gallium zinc oxide (amorphous, 1 Ga per 5 Zn), O atom (bonded to 4 Zn; 3.00 Å from the defect) at an O vacancy (charge 0; the missing O was bonded to 4 Zn; nearest metals Zn at 1.5 Å, Zn at 1.7 Å, Zn at 2.0 Å, Zn at 2.1 Å and Zn at 2.8 Å) by LAK on r2SCAN geometries (remark: such values missed their lab check; a learned potential made the glass) → ¹⁷O C_Q 2.20 MHz
4H-silicon carbide, Oᵢ, most favourable atomic arrangement for each defect charge by r2SCAN (remark: not checked against measurements) → relaxation volume in charge state -2 with the Fermi level at the valence band maximum 10.3 Å^3, relaxation volume of the defect with charge -2, electron chemical potential at the CBM 9.5 Å^3, gradient of formation energy against tensile biaxial strain, (001) plane, charge -2, p-type limit (EF at VBM) -178 meV/%, ∂E_form/∂ε for [100] uniaxial loading with free lateral relaxation, tensile strain positive, charge -2, Fermi energy at the VBM -71 meV/%
clean TiN(100) vs. amorphous Si₃N₄ (4.3 NH₂/nm², 4.3 NH/nm²), initial uptake of tricarbonyl(trimethylenemethane)ruthenium after the inhibitor pyridine (100 Pa; a layer with a one-molecule gap in each cell wherever it stays), 10 Pa precursor partial pressure by transition-state theory on r2SCAN+rVV10 (no better than guessing on published processes) (remark: this method missed its lab check on sticking probabilities; first steps on ideal surfaces, not a film's selectivity; one patch of a glass that a learned potential made; the limits are for a further step that takes 1 s or no time; the slab has a lower form; this approach missed its lab check on selectivity; uptake on TiN(100) may be too low) → lower limit of log10 of the uptake rate on TiN(100) over that on Si₃N₄ at 150 °C -13.5, lower limit of log10 of the uptake rate on TiN(100) over that on Si₃N₄ at 250 °C -12.0, lower limit of log10 of the uptake rate on TiN(100) over that on Si₃N₄ at 350 °C -12.1, upper bound on log10(r_TiN(100)/r_Si₃N₄) at 150 °C -9.5, upper bound on log10(r_TiN(100)/r_Si₃N₄) at 250 °C -7.0, upper bound on log10(r_TiN(100)/r_Si₃N₄) at 350 °C -5.6
tantalum at the (11-23)[1-100] symmetric tilt grain boundary in hcp ruthenium, 0.83 nm² per solute atom by RPBE (remark: the same calculation in r2SCAN missed its lab check) → ΔE_seg for the most stable segregation site, bulk Ru substitutional reference (negative = attractive) -0.80 eV